DFT results

ωB97X-D3(BJ) run on gaseous S2Cl2, name: disulfur dichloride finished: S–Cl bond length = 2.041 angstrom, S-S internuclear distance = 1.952 angstrom